YNiLiSi2 [I-4m2] / optB86b-vdW / E_f: -0.67 eV per atom
S8SnTi2Zr [P2/m] / r2SCAN+D3(BJ) / E_f: -1.35 eV per atom
PtV8 [I4/mmm] / DFT (PBEsol) / E_f: -0.21 eV per atom
CaCl4Pb [P4/mmm] / r2SCAN-L / E_f: -1.97 eV per atom
BrHfI5K2 [I4mm] / DFT (PBEsol) / E_f: -1.42 eV per atom
Pb4S2SeTe [Pmmm] / HSE06 hybrid DFT / E_f: -0.50 eV per atom
S3SeTe2Y4 [C2] / r2SCAN meta-GGA / E_f: -2.16 eV per atom
AuCl3CsK3 [Pm-3m] / DFT-LDA / E_f: -1.56 eV per atom
Y2ScInN4 [P4/mmm] / MACE-MPA-0 (machine-learned potential) / E_f: -1.23 eV per atom
Mo4Pt3Cu [Cmm2] / r2SCAN+rVV10 (remark: doubtful: it includes the strain energy of another functional's geometry) / E_f: -0.21 eV per atom
GeIn2O7Si [P21] / r2SCAN meta-GGA / E_f: -2.16 eV per atom
HfCuZn4 [P6/mmm] / DFT (PBEsol) / E_f: -0.14 eV per atom
TiVGe [Pmmn] / r2SCAN meta-GGA / E_f: -0.64 eV per atom
GeLaRu [P4/nmm] / PET-OMat-S (machine-learned potential) / E_f: -0.68 eV per atom
AuO3V [R-3] / DFT (PBEsol) / E_f: -1.41 eV per atom
Ge2SeTe [R-3m] / r2SCAN+SOC (remark: doubtful: it includes the strain energy of another functional's geometry) / E_f: -0.05 eV per atom
MgZn4Se2STe2 [Cm] / SCAN+rVV10 (remark: doubtful: it includes the strain energy of another functional's geometry) / E_f: -0.77 eV per atom
N6Ru3Ta2V [P-6m2] / HSE06 hybrid DFT (remark: doubtful: it includes the strain energy of another functional's geometry) / E_f: 0.04 eV per atom
AuBr4Cs5 [I4/mmm] / AM05 (remark: doubtful: it includes the strain energy of another functional's geometry) / E_f: -1.49 eV per atom
Hg3PtSn8 [Pm-3m] / DFT (PBEsol) / E_f: -0.04 eV per atom
AsNiZr [P63/mmc] / PET-OMat-S (machine-learned potential) / E_f: -0.87 eV per atom
Al2MgS2Se2 [P2] / r2SCAN meta-GGA / E_f: -1.27 eV per atom
Cs6AgAuO2 [P-6m2] / AM05 (remark: doubtful: it includes the strain energy of another functional's geometry) / E_f: -0.62 eV per atom
Ag3BiInSn [R3] / r2SCAN meta-GGA / E_f: 0.12 eV per atom